{"formula": "In4MgPd2Sr", "sg": "Immm", "xc": "r2SCAN", "mean distance from In to its 2 nearest neighbours [Å]": 2.772}